Calculated properties

Within DFT (LDA), LaTlInBiSe4 (P2/m) (remark: doubtful: it includes the strain energy of another functional's geometry) is found to have an energy of formation of -0.80 eV per atom.
MoIr3Co2 intermetallic (P-6m2) was studied in PBEsol+SOC, where its computed band gap equals 0.00 eV.
Within SOGGA11, CoC4N2H4Br2 (Cmmm) (lattice fixed to that of CoC4N2H4Cl2) is found to have a density of states within about 0.4 eV of the Fermi level of 0.164 states/eV per atom, a spin polarisation near the Fermi level of 46.46 % and a largest spin moment on one atom of 0.870 μB.
Pt3AgZn2 intermetallic (P4/mmm) was studied in DFT (LDA), where its density of states within about 0.2 eV of the Fermi level equals 0.282 states/eV per atom.